Sr2AlRhO6 (space group Fm-3m) (wavelength: 555, thickness: 200) was studied in PBEsol, where its a* equals 0.00, its CIELAB b* equals -3, its C*<sub>ab</sub> equals 3, its flat-surface absorptance averaged over the solar spectrum equals 69 % and its luminous transmittance in daylight (200 nm film) equals 12 %.
Within PBEsol, TiW<sub>2</sub>O<sub>6</sub>F<sub>3</sub> (space group No. 156) (wavelength: 555, thickness: 200) is found to have an a* of 10, a CIELAB b* of -5, a C*<sub>ab</sub> of 11, a flat-surface absorptance averaged over the solar spectrum of 72 %, a luminous transmittance in daylight (200 nm film) of 19 % and a hyperbolic bandwidth of 0.30 eV.
Sc<sub>20</sub>Zr<sub>7</sub>N<sub>26</sub> (space group No. 160) (wavelength: 555, thickness: 200) was studied in r2SCAN, where its a* equals 21, its CIELAB b* equals -14, its C*<sub>ab</sub> equals 25, its flat-surface absorptance averaged over the solar spectrum equals 50 %, its luminous transmittance in daylight (200 nm film) equals 9 % and its hyperbolic bandwidth equals 0.00 eV.
Within PBEsol, Li<sub>2</sub>Cu<sub>5</sub>S<sub>5</sub> (space group No. 5) (wavelength: 633, thickness: 10) is found to have an a* of 30, a CIELAB b* of -11, a C*<sub>ab</sub> of 32, a flat-surface absorptance averaged over the solar spectrum of 45 %, a luminous transmittance in daylight (10 nm film) of 93 % and a hyperbolic bandwidth of 0.00 eV.
Hg<sub>9</sub>Sc<sub>2</sub>Ge<sub>4</sub>F<sub>24</sub> (space group No. 2) (wavelength: 633, thickness: 10) was studied in r2SCAN+D4, where its a* equals -3, its CIELAB b* equals 5, its C*<sub>ab</sub> equals 6, its flat-surface absorptance averaged over the solar spectrum equals 44 %, its luminous transmittance in daylight (10 nm film) equals 78 % and its hyperbolic bandwidth equals 1.94 eV.
Within r2SCAN, AcTiO<sub>3</sub> (space group No. 62) (wavelength: 633, thickness: 10) is found to have an a* of 6, a CIELAB b* of -8, a C*<sub>ab</sub> of 10, a flat-surface absorptance averaged over the solar spectrum of 69 % and a luminous transmittance in daylight (10 nm film) of 90 %.
Within r2SCAN, AgSe (space group No. 216) (wavelength: 633, thickness: 10) is found to have an a* of -8, a CIELAB b* of 42, a C*<sub>ab</sub> of 43, a flat-surface absorptance averaged over the solar spectrum of 28 %, a luminous transmittance in daylight (10 nm film) of 86 % and a hyperbolic bandwidth of 0.00 eV.
LiCuSi (space group No. 62) (wavelength: 532, thickness: 10) was studied in PBEsol, where its a* equals -1, its CIELAB b* equals 4, its C*<sub>ab</sub> equals 4, its flat-surface absorptance averaged over the solar spectrum equals 31 %, its luminous transmittance in daylight (10 nm film) equals 26 % and its hyperbolic bandwidth equals 0.00 eV.
Within r2SCAN, ScHfN<sub>2</sub> (space group No. 166) (wavelength: 633, thickness: 10) is found to have an a* of -7, a CIELAB b* of 99, a C*<sub>ab</sub> of 99, a flat-surface absorptance averaged over the solar spectrum of 24 %, a luminous transmittance in daylight (10 nm film) of 90 % and a hyperbolic bandwidth of 0.00 eV.
Within r2SCAN, Sr<sub>4</sub>Ta<sub>3</sub>VO<sub>12</sub> (space group No. 128) (wavelength: 555, thickness: 200) is found to have an a* of 26, a CIELAB b* of 15, a C*<sub>ab</sub> of 30, a flat-surface absorptance averaged over the solar spectrum of 69 %, a luminous transmittance in daylight (200 nm film) of 12 % and a hyperbolic bandwidth of 0.00 eV.
Rb3Cu5Se5 (space group C2221) (wavelength: 2480, thickness: 10) was studied in PBEsol, where its a* equals 0.00, its CIELAB b* equals -18, its C*<sub>ab</sub> equals 18, its flat-surface absorptance averaged over the solar spectrum equals 66 %, its luminous transmittance in daylight (10 nm film) equals 95 % and its hyperbolic bandwidth equals 1.15 eV.